Computed values

HSE06 hybrid DFT run on CuIn5S8 (copper indium sulfide) (space group F-43m), temperature: 300 finished: lattice thermal conductivity (LTC) along the highest-LTC direction, HSE06-BTE, 300 K = 2.81 W/(m K), orientation-averaged phonon thermal conductivity at 300 K excluding phonon-isotope scattering (BTE with the HSE06 hybrid functional) = 2.81 W/(m K), relative weight of four-phonon processes in the scattering of heat-conducting phonons at 300 K with the HSE06 hybrid functional = 11 %, phonon mean free path at which the normalized cumulative κ_L reaches 0.5 (BTE with HSE06, T = 300 K) = 57.6 nm, a-axis lattice thermal conductivity at 300 K (BTE, HSE06) = 2.81 W/(m K), lattice thermal conductivity κ_b at 300 K from HSE06 BTE calculations = 2.81 W/(m K)
r²SCAN+rVV10 run on RbHg3Cd3GeAs3S12 (space group R3) finished: shear elastic modulus = 12 GPa, modulus of elasticity = 32 GPa
r2SCAN meta-GGA run on Ruddlesden–Popper Ba3Zr2O7 finished: volume = 16.1 Å³ per atom
r2SCAN meta-GGA run on Al2O3 (space group Cm) finished: calculated E_g^dir = 4.84 eV; vs measured: Al2O3 (α, R-3c): band gap 8.7 eV (single crystal)
r2SCAN meta-GGA run on Zn2HfTiN4 (zinc hafnium titanium nitride) (space group Pc) finished: volume = 11.4 Å³ per atom
AMSET without the carriers' screening of phonons (r²SCAN's bands fitted to HSE06's, with spin-orbit coupling) run on AgCuMgGeTe4 (space group I-4), temperature: 900, bands: hse06, carriers: electrons, doping: 19 finished: AMSET-predicted Seebeck coefficient α at 900 K for 10¹⁹ cm⁻³ electron doping = -369 uV/K, AMSET power factor at 900 K and optimal electron doping = 14.2 μW/(cm K²), maximum n-type power factor along the best axis at 900 K (AMSET) = 16.7 μW/(cm K²), thermoelectric power factor (PF) anisotropy ratio, best/worst axis, with electron doping optimised for the best axis (AMSET, T = 900 K) = 1.8, zT_max (n-type, 900 K, assumed κ_lat) = 0.97
r²SCAN+rVV10 run on Hg2TlBi2 intermetallic (space group I4/mmm) finished: Drude plasma frequency for E ∥ a = 6.94 eV, b-axis plasma frequency = 6.94 eV, plasma energy along the c direction = 3.83 eV, maximum directional plasma frequency ω_p,max = 6.94 eV
HSE06 hybrid DFT run on Hg5CdS6 (mercury cadmium sulfide) (space group C2) finished: magnetic moment per atom = 0.00 μB/atom
HSE06 hybrid DFT run on Al3AsP2 (space group I-4m2) finished: magnetic moment per atom = 0.00 μB/atom
HSE06 hybrid DFT run on La3Ti2Ge4N11 (space group P4bm) finished: volume = 14.8 Å³ per atom
r²SCAN+U run on Fe6O7 (iron oxide) (space group P2_1/c), gap: own, wavelength: 589, thickness: 30 finished: calculated absorption onset relative to the band gap = 0.36 eV, calculated Kane parameter E_p for the transition across the lowest direct bandgap = 0.00 eV, optical constant n at 589 nm = 2.52, birefringence (λ = 589 nm) = 0.577
r²SCAN+U run on CaCo5O10 (calcium cobalt oxide) (space group P1) finished: shear elastic modulus = 57 GPa, modulus of elasticity = 148 GPa
HSE06+D3 run on MoNCl (space group R3m) finished: crystallographic density D_x = 5.87 g cm⁻³, energy above the lowest-energy combination of other phases = 615 meV per atom
HSE06 hybrid DFT run on melilite-type Y2Be2SiO7 finished: calculated E_g^dir = 7.01 eV, calculated band-gap energy (incl. SOC) = 7.00 eV
r2SCAN meta-GGA run on yttrium nickel borocarbide (YNi2B2C) (space group I4/mmm) finished: ΔH_f = -0.56 eV per atom
r2SCAN meta-GGA run on La4TiV4O15 (lanthanum titanium vanadium oxide) (space group C2/c) finished: crystallographic density D_x = 6.01 g cm⁻³, energy above the lowest-energy combination of other phases = 34 meV per atom, energy of cohesion = 6.67 eV per atom
r2SCAN meta-GGA run on Na4Ca2N (sodium calcium nitride) (space group P-3m1) finished: resistivity ρ at 300 K = 5.4 micro-ohm cm
Boltzmann equation in PET-OMat, on a structure that the potential relaxed and DFT didn't run on beryllium chromite (BeCr2O4) (space group Fd-3m), temperature: 300 finished: average κ_L at 300 K (MLIP, BTE) = 29.92 W/(m K), lattice thermal conductivity (LTC) along the highest-LTC direction, MLFF-based BTE, 300 K = 29.92 W/(m K), lowest directional lattice thermal conductivity at 300 K from the Boltzmann transport equation with a machine-learning interatomic potential = 29.92 W/(m K), κ_ph anisotropy ratio (max/min, 300 K, MLFF + BTE) = 1.00, average lattice thermal conductivity without isotope scattering at 300 K from the Boltzmann transport equation with a machine-learned interatomic potential = 30.39 W/(m K), average fractional linewidth Γ/ω at T = 300 K from the phonon BTE with an ML potential = 0.54 %
r²SCAN+rVV10 run on InGaP2 (space group Pmc21), temperature: 300 finished: largest principal value of the r2SCAN BTE lattice thermal conductivity tensor at 300 K = 57.71 W/(m K), mean κ_lat at 300 K with no phonon–isotope scattering (r2SCAN phonon BTE) = 53.12 W/(m K), four-phonon scattering fraction for heat-carrying modes at 300 K from the Boltzmann transport equation with r2SCAN = 23.5 %, Λ_50 at 300 K (phonon BTE, r2SCAN) = 513.1 nm, a-axis lattice thermal conductivity at 300 K (r2SCAN, phonon BTE) = 57.71 W/(m K), lattice thermal conductivity along the b axis at 300 K (BTE, r2SCAN) = 49.81 W/(m K)
r²SCAN with the gap of HSE06, with independent particles run on zinc rhodium oxide spinel finished: thin-film extinction coefficient (k) at λ = 193 nm = 0.37, Re(ñ) of the film at 193 nm = 2.98
r²SCAN, from the optical spectrum run on Ta2Zn3Al14Si (tantalum zinc aluminum silicide) (space group R-3m) finished: ω_p,intra = 4.90 eV
DFT (PBEsol) run on KBa4Be4V2O6(BO3)4ICl2 (space group P4_2nm) finished: crystallographic density D_x = 3.97 g cm⁻³
r2SCAN meta-GGA run on Zn2AuGaSe4 (zinc gold gallium selenide) (space group I-42m), (102) slab finished: surface energy γ = 0.31 J/m²
HSE06 hybrid DFT run on nickel tellurite (NiTeO3) (space group Pnma), temperature: 300 finished: HSE06-BTE ratio of four-phonon to total scattering for heat-conducting modes at T = 300 K = 4.9 %, phonon mean free path at which the normalized cumulative κ_L reaches 0.5 (BTE with HSE06, T = 300 K) = 21.8 nm
r2SCAN meta-GGA run on Ti2InN (space group P63/mmc) finished: ratio of the two largest principal plasma energies (smaller/larger) = 1, solar absorptance α_s (flat surface) = 46 %, daylight transmittance at a film thickness of 10 nm = 21 %, plasmonic FOM (−Re ε/Im ε) at 633 nm = 0.00, R(633 nm) = 53 %, reflectance contrast between polarisations at 633 nm = 6 points
r2SCAN meta-GGA run on Mg2CdAs2 (magnesium cadmium arsenide) (space group Ibca), (011) slab finished: surface energy γ = 0.65 J/m²
HSE06 hybrid DFT run on K2Sn2O3 (space group R32) finished: calculated E_g^dir = 1.68 eV
Boltzmann equation in PET-MAD, on a structure that the potential relaxed and DFT didn't run on SnWMo2O8 (space group Cm), temperature: 300 finished: κ_C/(κ_P + κ_C) at 300 K (phonon BTE, ML potential) = 0.81 %, four-phonon scattering fraction for heat-carrying phonons at 300 K (BTE, MLIP) = 2.4 %, thermal-conductivity-weighted median phonon mean free path at 300 K from the BTE with a machine-learning interatomic potential = 82.8 nm, a-axis lattice thermal conductivity at 300 K (BTE, machine-learned potential) = 16.77 W/(m K), lattice thermal conductivity κ_b at 300 K from BTE calculations with an ML potential = 19.58 W/(m K), κ_ph ∥ c (300 K, BTE, ML potential) = 12.15 W/(m K)
HSE06 hybrid DFT run on Li3TeF (space group Pm-3m) finished: ΔH_f = -1.86 eV per atom
DD-RSH-CAM with spin-orbit coupling run on WMoSe4 (tungsten molybdenum selenide) (space group P-6m2) finished: calculated DD-RSH-CAM E_g(min. direct) − E_g(fundamental) = 0.12 eV
r²SCAN+rVV10 run on Mg3Sb2 (space group R-3c) finished: magnetic moment per atom = 0.00 μB/atom
G₀W₀@r²SCAN run on Be2AlVO6 (beryllium aluminum vanadium oxide) (space group Cm) finished: calculated minimum direct band gap (G0W0+SOC) = 1.97 eV, calculated direct QP gap minus fundamental QP gap (G_0W_0, SOC included) = 0.20 eV